First-principles data

- PbVF5 (I4/m, no. 87): r2SCAN+U net magnetization 0.07 Bohr magnetons per atom
- KCuVBr5 (C2/c, no. 15): r2SCAN+U+rVV10 m*_DOS (electrons) 1.6 m₀, effective DOS N_c (T = 300 K) 5e+19 cm⁻³, energy distance to the next-lowest conduction band with the same spin orientation 0.03 eV, opposite-spin CB edge relative to the overall CB minimum 1.85 eV, m_h* 1.5 m₀, m*_DOS,h 0.74 m₀
- Ba2Sr5Bi3P2 (I4/mmm, no. 139): r2SCAN+rVV10 P 3p orbital occupancy per atom 5.0, occupied P 3p band center relative to the Fermi level -1.30 eV
- FeP3O11 (C2/c): r2SCAN+U net magnetization 0.00 Bohr magnetons per atom
- BaSr3Pu2N6 (C2/m, no. 12): r2SCAN average electron effective mass 9.60 m₀
- CaAgAu2 (P4/mmm, no. 123): r2SCAN unscreened Drude plasma frequency ħω_p 5.92 eV, smallest principal value of unscreened ħω_p 5.73 eV, lowest-energy plasmon 9.75 eV, quasi-static Q_LSPR (−ε_1/ε_2) at 633 nm 1.0, opaque-surface solar absorptance α_sol 33 %, visible transmittance T_vis at a film thickness of 10 nm 40 %
- Na3Cd2HfO6 (C2/m): HSE06 largest absolute integrated magnetization in any O atomic sphere 0.18 Bohr magnetons
- CaMnTi(PO4)3 (Cc, no. 9): r2SCAN+U stiffness matrix element C11 207 GPa, stiffness matrix element C12 89.0 GPa, stiffness matrix element C13 92.4 GPa, stiffness matrix element C22 190 GPa, stiffness matrix element C23 86.3 GPa, stiffness matrix element C33 203 GPa
- NiPtAl (I4mm, no. 107): r2SCAN cell volume per atom 12.9 Å3/atom
- LiZr5P6 (C2/m, no. 12): r2SCAN main component V_zz of the EFG tensor at Li 0.00 ×10²¹ V/m²
- Zr3Al4C6 (R-3m, no. 166): r2SCAN stiffness matrix element C11 400 GPa, stiffness matrix element C12 123 GPa, stiffness matrix element C13 85.8 GPa, stiffness matrix element C33 402 GPa, stiffness matrix element C44 139 GPa, stiffness matrix element C14 -5.5 GPa
- TaNbC (C2/m, no. 12): r2SCAN mean imaginary part of the interband dielectric function from 800 to 2500 nm 37
- CoRuIr3 (C2/m, no. 12): r2SCAN stiffness matrix element C11 585 GPa, stiffness matrix element C12 192 GPa, stiffness matrix element C13 239 GPa, stiffness matrix element C22 600 GPa, stiffness matrix element C23 195 GPa, stiffness matrix element C33 492 GPa
- LaMnSe3 (Pnma, no. 62): r2SCAN stiffness matrix element C11 101 GPa, stiffness matrix element C12 47.4 GPa, stiffness matrix element C13 58.0 GPa, stiffness matrix element C22 110 GPa, stiffness matrix element C23 47.2 GPa, stiffness matrix element C33 118 GPa
- NaTlGaBr3 (P21/m, no. 11): r2SCAN+rVV10 calculated band-gap energy 1.81 eV
- Nb3WSe8 (Cm): HSE06 calculated minimum direct band gap 0.48 eV
- BaCa3 (Pmmm, no. 47): r2SCAN distance between nearest calcium atoms 3.89 Å, d_NN(Ba–Ca) 4.13 Å
- Hf6RuTe2 (P-62m): r2SCAN unscreened plasma frequency 3.66 eV, rms Fermi velocity ⟨v_F²⟩^(1/2) 4.67 ×10⁵ m/s, ρλ 17.7 ×10⁻¹⁶ Ω m², min. plasma freq. 1.97 eV, ω_p,max 5.69 eV, product of bulk resistivity and mean free path (ρ_0λ) along the optimal axis 7.51 ×10⁻¹⁶ Ω m²
- (ClO2)NbF6 (Pmmn): r2SCAN+rVV10 a-axis hole effective mass 1.5 m₀, hole effective mass along c 10 m₀, b-axis hole effective mass 22 m₀
- Hf3N (R-3c, no. 167): r2SCAN cell volume per atom 17.3 Å3/atom
- Ba2GdAlSe5 (P-1, no. 2): r2SCAN+rVV10 maximum spin moment within an atomic sphere 6.98 Bohr magnetons
- NiP2 (Pnnm): r2SCAN main component V_zz of the EFG tensor at Ni 1.28 ×10²¹ V/m², asymmetry parameter η of the Ni EFG tensor 0.10, absolute value of the nuclear quadrupole coupling constant of nickel 5.01 MHz, Ni NQR frequency ν_NQR (highest line) 2.51 MHz, main component V_zz of the EFG tensor at P 2.67 ×10²¹ V/m², asymmetry parameter η of the P EFG tensor 0.47
- Sc8RhPd2 (C2/m, no. 12): r2SCAN lightness (L*) 74, CIELAB red-green coordinate a* 2, b* 8, C* 9
- K2Sb4O7 (C2/c, no. 15): r2SCAN enthalpy of formation -1.55 eV/atom